{"formula": "reactant-side complex in the gas-phase protolytic ligand exchange RhF6 + HN(CH3)2 → Rh(N(CH3)2)F5 + HF", "case": "quartet state", "xc": "ωB97X-D3(BJ)", "Rh-F internuclear distance for the bond broken in going from reactants to products [Å]": 1.94, "MBO(Rh–F) for the bond broken during the reaction": 0.57, "H-N internuclear distance for the bond broken in going from reactants to products [Å]": 1.06, "MBO(H–N) for the bond broken during the reaction": 0.83, "Rh-N bond distance (bond that forms during the reaction) [Å]": 3.50, "rhodium-nitrogen bond order from Mayer analysis for the bond that the reaction forms": 0.00}
{"formula": "Zn_6 on 2D hexagonal BN (monolayer)", "case": "lowest total energy among the structures sampled, no cluster-surface reaction", "xc": "r2SCAN+rVV10", "remark": "this method missed its lab check; a larger cell may hold a lower, longer shape", "energy gain per atom on clustering of isolated adatoms (positive if clustering is favorable) [eV]": 0.34, "E_(N−1) + E1 − EN (adsorbed clusters and isolated adatom) [eV]": 0.42, "energy per atom relative to the bulk metal [eV]": 1.21, "mean adsorption energy per atom relative to free atoms (positive = exothermic) [eV]": 0.48, "ΔE of fission into supported clusters of size 4 and 2 [eV]": 0.64, "ΔE of fission into supported clusters of size 3 and 3 [eV]": 0.99}
{"formula": "Sb-substituted 2H-MoSe2 (P63/mmc, 1% of Se replaced, N_Sb = 3.2×10²⁰ cm⁻³)", "case": "bulk layered host at its undoped r2SCAN+rVV10 lattice constants, regularly spaced neutral dopants, without spin-orbit effects", "xc": "TASK on r2SCAN+rVV10 geometries", "remark": "not checked against measurements", "relative band velocity at EF (doped/undoped, with the dopant-array band-folding correction)": 0.92, "unfolded spectral weight at the Fermi wave vector kF [%]": 85, "relative Sb weight in the band's Fermi-surface states [%]": 3.8, "band weight on replaced host atom (undoped, at FS) [%]": 0.3}
{"formula": "GeO2 glass", "case": "one HF molecule, at one cell's bottleneck, in a ring of 11 Ge and 11 O atoms, centred 2.02 Å from the nearest atom of the undisturbed glass, closest contact H to O 1.41 Å", "xc": "r2SCAN+rVV10", "remark": "a learned potential made the glass", "hop distance over the barrier [Å]": 2.5, "largest net host-atom displacement for the hop across the barrier [Å]": 0.9, "saddle-point energy of that single hop relative to its higher-energy endpoint (lower-precision settings) [eV]": 0.33, "single-jump Ea from the more stable side (coarser settings) [eV]": 0.43}